Calculated properties

WCoCl5 (Cmme, orthorhombic) | r²SCAN+U | net moment 0.0 μB/atom
BeRh2GdSi (I4mm, tetragonal) | r²SCAN | net moment 1.5 μB/atom
Pt2Li5H12 (R-3m, rhombohedral) | GGA-PBEsol | net moment 0.0 μB/atom
ZrUSr2O6 (P2_1/c, monoclinic) | r²SCAN+U (remark: the magnetic order is undecided) | net moment 0.0 μB/atom
Cd2HgGd (Cmcm, orthorhombic) | r²SCAN | net moment 0.0 μB/atom
La5P2S3 (I4/mmm, tetragonal) | r²SCAN | net moment 0.0 μB/atom
ErBi2O4Cl (P4/mmm) | r²SCAN+rVV10 (remark: 4f moments left out) | net moment 0.0 μB/atom
IrCo5Fe2 (I4/mmm, tetragonal) | r²SCAN | net moment 2.1 μB/atom
PaBiCs2O6 (Fm-3m, cubic) | r²SCAN | net moment 0.0 μB/atom
LaCuSe2 (P21/c) | GGA-PBE | net moment 0.0 μB/atom
FeMnCsSe3 (C222_1, orthorhombic) | r²SCAN | net moment 0.0 μB/atom
V2KF6 (P4/mmm, tetragonal) | r²SCAN (remark: the magnetic order is undecided) | net moment 0.6 μB/atom